According to transition-state theory on rev-vdW-DF2//r2SCAN+rVV10 (no better than guessing on published processes), the initial uptake of HfCl4 after the inhibitor trimethoxy(phenyl)silane (100 Pa; a full layer wherever it stays) on bare W(110) versus amorphous Si3N4 with 4.3 NH2 and 4.3 NH per nm² (precursor at 10 Pa) (remark: this method missed its lab check on sticking probabilities; first steps on ideal surfaces, not a film's selectivity; one patch of a glass that a learned potential made; the limits are for a further step that takes 1 s or no time; the slab has a lower form; this approach missed its lab check on selectivity; uptake on Si3N4 may be too high; uptake on W(110) may be too high) has a lower bound on the uptake rate on W(110) relative to that on Si₃N₄ at 350 °C, as log10 of -1.1 and an upper limit of log10 of the uptake rate on W(110) over that on Si₃N₄ at 350 °C of 0.0.